Computed values

Task: estimate the DFT-r2SCAN result for BeCu4Ti (space group P63mc, hexagonal).
Answer: net spin moment 0.00 μB/atom

Task: estimate the DFT-HSE06 result for SnTl2F6 (space group P-3m1, trigonal).
Answer: calculated smallest direct band-gap energy Eg,dir 5.82 eV and ρ 6.56 g cm⁻³